{"formula": "VMnSi₄", "sg": "Cmmm, No. 65", "xc": "DFT (r2SCAN)", "shear modulus μ [GPa]": 174, "elastic modulus (E) [GPa]": 405}
{"formula": "Ba₂Cu₃O₄Br₂", "sg": "I4/mmm, No. 139", "xc": "DFT (r2SCAN)", "shear modulus μ [GPa]": 25, "elastic modulus (E) [GPa]": 65}
{"formula": "TlAgTe", "sg": "P6₃/mmc, No. 194", "xc": "r2SCAN+rVV10", "shear modulus μ [GPa]": 15.2, "elastic modulus (E) [GPa]": 40}
{"formula": "ThU₂Se₃S₃", "sg": "P-62m, No. 189", "xc": "DFT (r2SCAN)", "shear modulus μ [GPa]": 43, "elastic modulus (E) [GPa]": 113}
{"formula": "GdPd₆Bi", "sg": "P4/mmm, No. 123", "xc": "DFT (r2SCAN)", "shear modulus μ [GPa]": 50, "elastic modulus (E) [GPa]": 135}
{"formula": "TiMoB₂", "sg": "Pmc2₁, No. 26", "xc": "DFT (r2SCAN)", "shear modulus μ [GPa]": 224, "elastic modulus (E) [GPa]": 528}
{"formula": "monoclinic FeNbO4", "sg": "P2/c", "xc": "r2SCAN+U", "shear modulus μ [GPa]": 78, "elastic modulus (E) [GPa]": 206}
{"formula": "Nb₃Zn", "sg": "Pm-3n, No. 223", "xc": "DFT (r2SCAN)", "shear modulus μ [GPa]": 54, "elastic modulus (E) [GPa]": 146}
{"formula": "ZrMoP", "sg": "P-62m, No. 189", "xc": "DFT (r2SCAN)", "shear modulus μ [GPa]": 121, "elastic modulus (E) [GPa]": 303}
{"formula": "Y₂NiAuAl₆", "sg": "P4mm, No. 99", "xc": "DFT (r2SCAN)", "shear modulus μ [GPa]": 48.4, "elastic modulus (E) [GPa]": 125}
{"formula": "LuHfIrZn", "sg": "P4/nmm, No. 129", "xc": "DFT (r2SCAN)", "shear modulus μ [GPa]": 49, "elastic modulus (E) [GPa]": 130}
{"formula": "GdTiVB6", "sg": "Pmma", "xc": "DFT (PBE)", "shear modulus μ [GPa]": 211, "elastic modulus (E) [GPa]": 479}
{"formula": "Sr₂NI", "sg": "R-3m, No. 166", "xc": "DFT (r2SCAN)", "shear modulus μ [GPa]": 28.1, "elastic modulus (E) [GPa]": 70}
{"formula": "Cu₃Au₂O₆", "sg": "C2, No. 5", "xc": "DFT (r2SCAN)", "shear modulus μ [GPa]": 23, "elastic modulus (E) [GPa]": 63}
{"formula": "LuCoB4", "sg": "Cmmm", "xc": "DFT (r2SCAN)", "shear modulus μ [GPa]": 188, "elastic modulus (E) [GPa]": 441}
{"formula": "ZrCoGa", "sg": "P-62m, No. 189", "xc": "DFT (PBE)", "shear modulus μ [GPa]": 62.3, "elastic modulus (E) [GPa]": 164}